Computed values

In₃Tl₂Rh₅Nb₅Li₅ [R3m, #160], temperature: 300 by self-consistent phonons (a learned potential corrected by r²SCAN+rVV10, on DFT's structure as the potential relaxed it when warm) => lowest static frequency in the superlattice at 300 K by SCPH in a potential corrected to r2SCAN 44 cm⁻¹, static frequency of the softest mode that doubles the cell at 300 K by SCPH in a potential corrected to r2SCAN 70 cm⁻¹, static frequency of the lowest optical mode at Γ at 300 K by SCPH in a potential corrected to r2SCAN 44 cm⁻¹, static frequency of the lowest optical mode at Γ, if it's polar, at 300 K by SCPH in a potential corrected to r2SCAN 44 cm⁻¹, anharmonicity σ at 300 K by SCPH in a potential corrected to r2SCAN+rVV10 0.15, volume at 300 K by SCPH in a potential corrected to r2SCAN 15.85 Å³ per atom
Ag2Mg7Cd4I18Br6 [P312], temperature: 300 by self-consistent phonons (a learned potential corrected by r²SCAN+rVV10, on DFT's structure as the potential relaxed it when warm) => lowest static frequency in the superlattice at 300 K by SCPH in a potential corrected to r2SCAN 13 cm⁻¹, static frequency of the softest mode that doubles the cell at 300 K by SCPH in a potential corrected to r2SCAN 13 cm⁻¹, static frequency of the lowest optical mode at Γ at 300 K by SCPH in a potential corrected to r2SCAN 24 cm⁻¹, static frequency of the lowest optical mode at Γ, if it's polar, at 300 K by SCPH in a potential corrected to r2SCAN 24 cm⁻¹, anharmonicity σ at 300 K by SCPH in a potential corrected to r2SCAN+rVV10 0.35, vibrational free energy at 300 K by SCPH in a potential corrected to r2SCAN -64.7 meV per atom